Simulation summary

Task: estimate the r2SCAN+rVV10 result for a freestanding (112)-oriented tetragonal HfO2 (P42/nmc) thin film with a thickness of 8 cation layers (top and bottom surfaces each with 1 H2O added per 36 Å², Miller indices of the 3.6 × 3.6 × 5.2 Å cell) (remark: not checked against measurements; it may have no barrier to the lower form; sensitive to the arrangement of H; only metastable; the k-mesh can miss a band edge).
Answer: bulk-referenced electron affinity (average of the two surfaces) 2.66 eV

Task: estimate the optB88-vdW//rev-vdW-DF2 result for Ir(hfac)(CO)2(ads) → Ir(CF3C(O)CC(CF3)O)(CO)2(ads) + H(ads) on Ir(111) bearing 11.2 Al atoms per square nanometre (1.61 nm² cell, hfac: hexafluoroacetylacetonate) (remark: the same calculation in rev-vdW-DF2 missed its lab check on clean surfaces' barriers; the surface itself rearranges; it may split as it lands; the layer rearranges into a higher form than its reference, and a lower one may exist; the search may have missed a lower arrangement of the layer; only an estimate, as no saddle converged; further bonds break past the saddle).
Answer: ETS − EIS, with the adsorbed reactant as initial state 2.35 eV

Q: What does optB88-vdW//rev-vdW-DF2 give for the reaction Ru(acac)2(CO)2* → Ru(acac)2(CO)* + CO* on Ru(0001) precovered with 4.4 C2H5 per nm² (1.59 nm² cell, acac: acetylacetonate) (remark: the same calculation in rev-vdW-DF2 missed its lab check on clean surfaces' barriers; the layer rearranges into a higher form than its reference, and a lower one may exist; the search may have missed a lower arrangement of the layer)?
A: The ETS − EIS, with the adsorbed reactant as initial state is 0.36 eV and the change in apparent activation energy relative to the clean surface, both measured from the gas phase is 1.36 eV.

Task: estimate the PBEsol ΔSCF on r2SCAN+rVV10 geometries result for a surface N atom (bonded to 3 Si; 2.0 Å below the adsorbate-free surface's top heavy atom; one of 2 alike) beside intact adsorbed acetic acid on beta-Si3N4 (10-10) (clean surface) (adsorbate coverage of 0.76 per nm²) (remark: its lab check passed, but had no case like this; at best metastable, as a reacted form is lower; a bond of the surface opens).
Answer: N 1s binding energy (referenced to the vacuum level of the adsorbate-free surface, calibrated to one measured line) 403.32 eV and binding energy offset of the nitrogen 1s photoemission peak from the substrate's own peak -0.34 eV

Q: What does rev-vdW-DF2//r2SCAN+rVV10 give for the etch step (*Ge)GeH3 + HF(g) + H2O(g) → *GeH + GeH3F(g) + H2O(g) (HF breaking the last Ge-Ge back bond, with H2O as the proton's relay) on Ge(111), with one H on each top Ge atom (1.25 nm² cell) (remark: not checked against measurements)?
A: The total adsorption energy of the two co-adsorbed reactants (negative for exothermic adsorption) is -0.68 eV, the E_rxn (non-interacting products minus non-interacting reactants) is 0.14 eV, the ΔE_rxn from isolated reactants to adsorbed products (before desorption) is -0.32 eV and the total desorption energy of the two gaseous products is 0.46 eV.

Q: What does HSE06 on r2SCAN geometries give for an O atom (bonded to 1 In and 3 Zn; 3.11 Å from the defect) at interstitial H (charge -1; as a hydroxyl; nearest metals Zn at 2.5 Å, Zn at 2.6 Å, Zn at 2.7 Å, Zn at 2.7 Å and Zn at 2.8 Å) in amorphous InZnO_x (In/Zn = 1/3) (remark: such values missed their lab check; a learned potential made the glass; it may ionize in a larger cell; metals trap two of the electrons, and in HSE06 such forms are almost never as stable as charge +1; includes a lasting rearrangement of the glass)?
A: The ¹⁷O quadrupole coupling constant (C_Q) is 2.12 MHz.

Task: estimate the HSE result for the F_i–Cl_O pair in monoclinic zirconium(IV) oxide (charge -1, spin 1/2, on the O site with 3 Zr at a mean 2.09 Å, about C1 symmetry, nucleus: F with 3 Zr at 2.14 to 2.56 Å and 1 O at 2.29 Å, part of the defect, 3.37 Å from the atom with the most spin) (remark: in a test radical the isotropic part was over 25% off the all-electron value).
Answer: principal fluorine-19 hyperfine coupling closest to zero 13.1 MHz, ¹⁹F hyperfine A-tensor eigenvalue with the second-largest absolute value 13.7 MHz, ¹⁹F hyperfine A-tensor eigenvalue with the largest absolute value 29.6 MHz and core-polarization contribution to the isotropic ¹⁹F hyperfine constant -2.30 MHz

Q: What does DD-PBE0 on r2SCAN geometries give for an extra W atom in amorphous Zr2Al2O7 (charge 0, mean over cells) (remark: not checked against measurements; a learned potential made the glass; an electronic state is unsure; a lower path may be missing)?
A: The migration barrier over 10 Å from the lowest-energy site is 3.56 eV.

Task: estimate the LAK on r2SCAN geometries result for a Ga atom (bonded to 4 O and 1 H; to 4 O without the defect; 1.74 Å from the defect) at interstitial H (charge -1; as H on metal; nearest metals Zn at 1.7 Å, Ga at 1.7 Å, Zn at 2.5 Å, Zn at 2.9 Å and Zn at 3.1 Å) in amorphous multicomponent oxide with In, Ga and Zn cations in a mole ratio of 1:3:6 (remark: such values missed their lab check; a learned potential made the glass; usually not the lowest form at this charge).
Answer: quadrupole interaction constant C_Q of the ⁷¹Ga nucleus 15.6 MHz

Task: estimate the r²SCAN result for H diffusing interstitially in tetragonal tungsten silicide in I4/mmm, no. 139 (highest TS for 2D diffusion in the (001) plane, H coordination: 2 Si + 1 W).
Answer: lower vibrational energy ħω of H perpendicular to the migration path (host atoms fixed) 204 meV and higher vibrational energy ħω of H perpendicular to the migration path (host atoms fixed) 232 meV

Q: What does LDA on r2SCAN+rVV10 geometries give for a short-circuited Pt(001)/PbTiO3(001)/Pt(001) capacitor with a tetragonal P4mm film (17 cation planes thick, ending in TiO2, fcc Pt strained to fit the film, abrupt single-domain model, with Al in place of all the outermost cations at its top interface, polarized toward the top interface, reached by spontaneous reversal from the opposite polarity) (remark: not checked against measurements; carriers spilled into the film in r2SCAN+rVV10, so barriers and fields reflect a pinned band edge, not the interface)?
A: The internal electric field along the film normal (positive along the polarization) is -1.9 MV/cm.

Task: estimate the r²SCAN result for an O atom (bonded to 3 Ga; 3.02 Å from the defect) at an O vacancy with two H 3.5 and 4.1 Å away (charge 0; as two H on metals; the missing O was bonded to 1 In and 2 Ga; the metals nearest to the vacant site are Ga at 2.0 Å, In at 2.0 Å, Ga at 2.3 Å, In at 3.0 Å and In at 3.5 Å) in amorphous In-Ga oxide (In:Ga = 1:2) (remark: such values missed their lab check; a learned potential made the glass).
Answer: ¹⁷O quadrupole coupling constant (C_Q) 5.38 MHz and EFG asymmetry parameter η 0.22

Task: estimate the transition-state theory with Eckart tunneling on ωB97M-V//ωB97X-D3(BJ) result for the gas-phase abstraction Si(CH3)3(N(CH3)2) + Cl → Si(CH2)(CH3)2(N(CH3)2) + HCl (remark: overstated, as the saddle lies below the reactants).
Answer: log10 of the high-pressure-limit rate constant (cm³ molecule⁻¹ s⁻¹) at 100 °C -10.2, log10 of the high-pressure-limit rate constant (cm³ molecule⁻¹ s⁻¹) at 200 °C -10.6, log10 of the high-pressure-limit rate constant (cm³ molecule⁻¹ s⁻¹) at 300 °C -10.8 and log10 of the high-pressure-limit rate constant (cm³ molecule⁻¹ s⁻¹) at 400 °C -11.0

Q: What does rev-vdW-DF2 give for an ordered monolayer of the carboxylic acid C11H5F17O2 (R-COOH → RCOO* + ½ H2, R = 1H,1H,2H,2H-perfluorodecyl) on clean θ-TaN(0001) (Ta-terminated) (3.36 molecules per square nanometre, with 1 in the computational cell) (remark: this kind of calculation missed its lab check; such tilts were far too large; a carboxylate has bent over, and binds through its carbon too)?
A: The chain tilt angle from the surface normal is 37 deg.

Task: estimate the GGA-PBEsol result for a chromium adatom on niobium (110) (remark: the same calculation in r2SCAN+rVV10 missed its lab check on metal adatoms).
Answer: energy change on adsorbing an isolated atom on the surface (negative if bound) -3.146 eV

Task: estimate the rev-vdW-DF2 result for an ordered monolayer of the sulfonic acid C8H18O3S (R-SO3H → RSO3* + H*, R = octyl, H* on a surface anion) on uncoated rutile-phase GeO2(110) (4.2 molecules per square nanometre, with 3 in the computational cell) (remark: this kind of calculation missed its lab check; sensitive to the slab's thickness; such changes were mostly too negative; not every molecule is bonded to the surface).
Answer: coating-induced work function change Δφ from the vacuum level shift under flat-band conditions -1.71 eV